Simulation summary

According to DFT (PBEsol), hexagonal La2O2S (+1.5% biaxial strain parallel to (0001)) has a harmonic average of the effective mass of holes over crystal directions of 1.762 m₀, a strain energy of 4.721 meV atom⁻¹ and an average of the two in-plane principal stresses (tension taken as positive) of 2.661 GPa. At the DFT-LDA level, hexagonal La2O3 (ε_[0001] = -2.4%, uniaxial) (remark: doubtful) shows a harmonic average of the effective mass of holes over crystal directions of 1.713 m₀. According to mBJ, NaNCO (R3m, No. 160) (-0.75% biaxial strain parallel to (0001)) has a harmonic average of the effective mass of holes over crystal directions of 3.081 m₀. At the DFT-LDA level, cristobalite-type BAsO4 (I-4) (remark: doubtful) shows a harmonic average of the effective mass of holes over crystal directions of 2.086 m₀. According to DFT (PBEsol), antifluorite Na2Se (Fm-3m) (at 1 GPa) (remark: doubtful) has a harmonic average of the effective mass of holes over crystal directions of 0.729 m₀. At the DFT (PBEsol) level, B2PSb (R3m, No. 160) (ε_[0001] = -3%, uniaxial) shows a harmonic average of the effective mass of holes over crystal directions of 0.252 m₀, a Voigt–Reuss–Hill shear modulus of 111.8 GPa, a Young's modulus (Voigt–Reuss–Hill average) of 265.2 GPa, a single-crystal elastic constant C11 of 284.8 GPa and a single-crystal elastic constant C12 of 60.42 GPa. At the PBEsol+D3 level, zinc-blende ZnS (F-43m) (at 6 GPa) shows a harmonic average of the effective mass of holes over crystal directions of 0.368 m₀. Measurements on ZnS (zincblende, F-43m) at ambient pressure find a hole mass of 0.59 m_e (300 K). At the LAK level, ZnTe (F-43m) (-1% biaxial strain in the (001) plane) shows a harmonic average of the effective mass of holes over crystal directions of 0.237 m₀, a strain energy of 2.151 meV atom⁻¹ and an average of the two in-plane principal stresses (tension taken as positive) of -1.064 GPa. In experiments on unstrained ZnTe (zinc blende, F-43m), the hole mass is 0.6 m_e (single value). According to DFT (PBEsol), tetragonal PbTiO3 (P4mm) (-1% biaxial strain in the (001) plane) has a harmonic average of the effective mass of holes over crystal directions of 0.485 m₀, a Voigt–Reuss–Hill shear modulus of 38.82 GPa, a Young's modulus (Voigt–Reuss–Hill average) of 98.02 GPa, a single-crystal elastic constant C11 of 230.2 GPa and a single-crystal elastic constant C12 of 104.6 GPa. In experiments on unstrained PbTiO3 (P4mm), the Young's modulus is 81 GPa (298 K), the C11 is 235 GPa (single crystal, Brillouin scattering) and the C12 is 101 GPa (single crystal, Brillouin scattering). At the revPBE level, rock-salt BaTe (Fm-3m, No. 225) (-2% biaxial strain parallel to (001)) shows a harmonic average of the effective mass of holes over crystal directions of 0.278 m₀. According to DFT (PBEsol), AgSrTeF (P4/nmm, No. 129) has a harmonic average of the effective mass of holes over crystal directions of 0.415 m₀, a Voigt–Reuss–Hill shear modulus of 23.28 GPa, a Young's modulus (Voigt–Reuss–Hill average) of 60.99 GPa, a single-crystal elastic constant C11 of 97.85 GPa and a single-crystal elastic constant C12 of 33.06 GPa. According to DFT (PBEsol), antifluorite Rb2S (Fm-3m) (+2.25% uniaxial strain along [001]) (remark: doubtful) has a harmonic average of the effective mass of holes over crystal directions of 2.448 m₀. According to PBE+D3(BJ), 1T-SnS2 (-2% biaxial strain parallel to (0001)) has a harmonic average of the effective mass of holes over crystal directions of 0.548 m₀, a Voigt–Reuss–Hill shear modulus of 23.83 GPa, a Young's modulus (Voigt–Reuss–Hill average) of 59.68 GPa, a single-crystal elastic constant C11 of 143.9 GPa and a single-crystal elastic constant C12 of 39.56 GPa. According to PBE+D3(BJ), AuCs (Pm-3m, No. 221) (ε_[001] = -1.2%, uniaxial) has a harmonic average of the effective mass of holes over crystal directions of 0.168 m₀, a strain energy of 0.279 meV atom⁻¹ and a uniaxial stress σ (positive in tension) of -0.182 GPa. According to DFT-LDA, AlInN2 (R-3m, No. 166) (applied [1-100]–[0001] shear of +1.12%) (remark: doubtful) has a harmonic average of the effective mass of holes over crystal directions of 0.664 m₀. According to DFT (PBE), zinc-blende BP (F-43m) (at 12 GPa) has a harmonic average of the effective mass of holes over crystal directions of 0.287 m₀. According to DFT-LDA, InYN2 (P3m1, No. 156) (remark: doubtful) has a harmonic average of the effective mass of holes over crystal directions of 2.352 m₀. According to DFT-LDA, GaSc2N3 (P-3m1, No. 164) has a harmonic average of the effective mass of holes over crystal directions of 0.639 m₀. At the non-SCC DFTB (tight binding) level, w-BN (P63mc, No. 186) (applied [11-20]–[0001] shear of +0.75%) shows a harmonic average of the effective mass of holes over crystal directions of 0.801 m₀, a strain energy of 0.314 meV atom⁻¹ and a shearing stress of 2.106 GPa. According to DFT (PBEsol), calcite-type MgCO3 (+1% (0001) biaxial strain, out-of-plane dimension fixed) has a harmonic average of the effective mass of holes over crystal directions of 3.358 m₀, a strain energy of 1.534 meV atom⁻¹ and an average of the two in-plane principal stresses (tension taken as positive) of 3.171 GPa. According to GLLB-SC, AlScN2 (P-4m2, No. 115) (+0.75% biaxial strain parallel to (100)) has a harmonic average of the effective mass of holes over crystal directions of 2.496 m₀. At the DFT (r2SCAN) level, Zn2CaP2 (P-3m1, No. 164) (ε_[0001] = -2%, uniaxial) shows a harmonic average of the effective mass of holes over crystal directions of 0.248 m₀, a strain energy of 2.768 meV atom⁻¹ and a uniaxial stress σ (positive in tension) of -2.461 GPa. According to AM05, Mg3P2 (P-3m1, No. 164) has a harmonic average of the effective mass of holes over crystal directions of 0.292 m₀. At the DFT (PBE) level, zinc-blende AlAs (F-43m) (-3% uniaxial strain along [111]) shows a harmonic average of the effective mass of holes over crystal directions of 0.234 m₀, a strain energy of 8.276 meV atom⁻¹ and a uniaxial stress σ (positive in tension) of -3.696 GPa.